Computed values

1. a shorted capacitor of polar (Pca21) Hf0.5Zr0.5O2 (001) between O-ended IrO2(100) electrodes, 8 cation planes thick, ordered alloy, rutile IrO2 strained to fit the film, abrupt single-domain model, polarization counted from cubic fluorite, with 1 O removed for each outermost cation at its top interface, polarized away from the top interface, at the interface that the polarization points toward: r2SCAN+rVV10 (remark: not checked against measurements; an electrode reconstructed; the film reconstructed here) areal density of Zr(film)–Ir(electrode) contacts 7.6 per nm², minimum distance between Zr in the film and Ir in the electrode 2.91 Å, average Zr–Ir contact length (Zr in the film, Ir in the electrode) 3.22 Å